According to DFT (r2SCAN), Sc2Co12Ge7 (space group P-6) has an energy of formation of -0.19 eV per atom.

According to r²SCAN+rVV10, KTlO (space group C2/m) has an energy of formation of -1.13 eV per atom.

At the DFT (r2SCAN) level, Cd4Sn4O11 (space group P1) shows an energy of formation of -1.51 eV per atom.

At the r²SCAN+rVV10 level, BaAl2Ge2 (space group Pnma) shows an energy of formation of -0.51 eV per atom.

At the r²SCAN+rVV10 level, Sr2TmNbO6 (space group Imm2) shows an energy of formation of -3.44 eV per atom.

According to DFT (r2SCAN), PrZnAl (space group C2/m) has an energy of formation of -0.47 eV per atom.

At the r²SCAN+rVV10 level, Hf4ZnIn10Al (space group P4mm) shows an energy of formation of -0.20 eV per atom.

At the r²SCAN+rVV10 level, MgSn3 (space group Pm-3m) shows an energy of formation of 0.05 eV per atom.